First-principles data

Compound  Case  Functional  Remark  Result
single Mn adatom on H-terminated Si(111) (one H per surface Si atom)  -  r²SCAN+rVV10  this method missed its lab check on barriers; the adatom is metastable, as it's lower once it enters or rearranges the surface; may depend on the cell and k-mesh  E_a for hopping along the fast-diffusion direction 0.252 eV
interfacial H in the Ir(111)/SiO2(0001) coincidence interface (crystalline SiO2, α-quartz structure, O-terminated)  site of lowest segregation energy, one solute atom per 0.83 nm², near-coincidence match of 13:4 surface cells, in-plane rotation 13.9°, misfit accommodated by straining SiO2 -0.4% and -0.4%  r2SCAN meta-GGA  an idealized interface, with no sites tried inside the SiO2; the partner has distorted  shortest H-O distance from the solute 1.02 angstrom; Bader charge of the hydrogen solute 0.68 e; V_Voronoi of the H solute 11.1 Å3
breakdown of RuH(PF2)2 already adsorbed on ruthenium (0001) into RuH(PF2)* and PF2*  -  optB88-vdW//rev-vdW-DF2  the same calculation in rev-vdW-DF2 missed its lab check; an earlier saddle may be higher  energy barrier for the surface reaction from the adsorbed initial state 0.43 eV
a-InGaZnO4 obtained at a quenching rate of 270 K ps⁻¹  Zn atom (bonded to 4 O at 1.91 to 2.03 Å), defect-free, melt-quenched sample 7  HSE06 on r²SCAN geometries  such values missed their lab check; a learned potential made the glass  nuclear quadrupole coupling constant C_Q of ⁶⁷Zn 18.4 MHz
the reaction P2* → 2 P* on Mo(321)  -  optB88-vdW//rev-vdW-DF2  the same calculation in rev-vdW-DF2 missed its lab check; no saddle, as the path falls straight to the products  E_max(proposed path) − E(adsorbed reactant) 0.15 eV
CH3C(CH)NCHCH on the Ni/Si-terminated NiSi(010) surface (b < a < c setting)  -  optB88-vdW//rev-vdW-DF2  the same calculation in rev-vdW-DF2 missed its lab check  formation energy taking CH4(g), NH3(g) and H2(g) as reference states 4.25 eV
low quartz (silica)  Ge–H defect pair (Ge(Si)–H(i)), charge 0, spin 1/2, about C1 symmetry, nucleus: O with 2 Si at 1.61 to 1.62 Å, 2.79 Å from the atom with the most spin  DD-PBE0 on HSE06 geometries  this charge is never the stable one  ¹⁷O hyperfine coupling (A_xx + A_yy + A_zz)/3 -66.8 MHz; b(¹⁷O) in A∥ = a + 2b -9.04 MHz; electric quadrupole interaction constant eQV_zz/h of O-17 -5.60 MHz; site spin magnetisation (Voronoi-cell integration) 0.083 electrons
an isolated pair of neutral K and Kr atoms  lowest electronic state found, relative to the separate atoms  scalar-relativistic MP2  not checked against measurements  pair potential V(r) at r = 0.4 Å 2467.9 eV; pair potential V(r) at r = 0.45 Å 1767.2 eV; pair potential V(r) at r = 0.5 Å 1281.1 eV; pair potential V(r) at r = 0.6 Å 733.4 eV; pair potential V(r) at r = 0.7 Å 460.8 eV; pair potential V(r) at r = 0.8 Å 305.6 eV